Within r2SCAN + spin-orbit coupling, SnAcSbO₆ [P3̄1c] is found to have a SOC-induced valence-band spin splitting of 0.00 meV, a k-linear spin-splitting coefficient of the valence band of 0.00 eV Å, a spin-orbit-induced spin splitting in the conduction band of 0.00 meV and a linear spin-splitting coefficient of the conduction band of 0.00 eV Å.
Al₄Ag₄Ba [P4₂/nmc] was studied in DFT-r2SCAN, where its V/N equals 20.4 Å^3/atom.
Within r2SCAN+rVV10, Ca2BiS [R-3m] (remark: elastically unstable) is found to have an elastic tensor component C11 of 57.9 GPa, an elastic tensor component C12 of 49.6 GPa, an elastic tensor component C13 of 30.7 GPa, an elastic tensor component C33 of 102 GPa, an elastic tensor component C44 of 37.9 GPa and an elastic tensor component C14 of 16.8 GPa.
Within DFT-r2SCAN, ZnSc₆Sb₂ [P6̄2m] is found to have a ⟨V_Bader⟩(Sc) of 14.8 Å^3, a ⟨V_Bader⟩(Zn) of 35.2 Å^3 and a ⟨V_Bader⟩(Sb) of 40.9 Å^3.
Within DFT-r2SCAN, Ta₂Ba₄O₉ [C2/c] is found to have a shortest Ta–O bond length of 1.88 Å and a shortest Ba–O bond length of 2.57 Å.
Within r2SCAN+U, Pu₂Cl₃F [C2/m] is found to have an avg. Bader charge (Pu) of 1.58 e, an avg. Bader charge (Cl) of -0.77 e and an avg. Bader charge (F) of -0.85 e.
Within r2SCAN+rVV10, Zr₂As₅ [Cmcm] is found to have a plasma frequency of 4.05 eV, a v_F,rms of 5.80 ×10⁵ m/s, a resistivity–mean free path product (ρλ) of 20.1 ×10⁻¹⁶ Ω m², a smallest principal plasma frequency of 1.19 eV, a max. plasma freq. of 4.92 eV and a resistivity scaling figure of merit ρλ for the best axis of 13.7 ×10⁻¹⁶ Ω m².
MgSc₂C [R3̄m] was studied in DFT-r2SCAN, where its absorptive part of the interband relative permittivity at 0.5 eV equals 54, its absorptive part of the interband relative permittivity at 0.75 eV equals 54, its absorptive part of the interband relative permittivity at 1 eV equals 31, its absorptive part of the interband relative permittivity at 1.25 eV equals 18, its absorptive part of the interband relative permittivity at 1.5 eV equals 10 and its absorptive part of the interband relative permittivity at 2 eV equals 16.
AlZnIr₂ [P4/mmm] was studied in DFT-r2SCAN, where its bulk modulus K equals 243 GPa.
Within DFT-r2SCAN, ScGe [I41/amd] is found to have an avg. Bader charge (Sc) of 1.47 e and an avg. Bader charge (Ge) of -1.47 e.
Within r2SCAN+rVV10, AlBiS [C2/m] is found to have a small-sphere absorption in water over the 400–700 nm range of 23 μm²/μm³ and a small-sphere absorption in water over the 700–1350 nm range of 1.4 μm²/μm³.
Ga₃Ba₂Ge [Pmm2] was studied in DFT-r2SCAN, where its elastic tensor component C11 equals 104 GPa, its elastic tensor component C12 equals 18.3 GPa, its elastic tensor component C13 equals 21.4 GPa, its elastic tensor component C22 equals 83.3 GPa, its elastic tensor component C23 equals 17.6 GPa and its elastic tensor component C33 equals 106 GPa.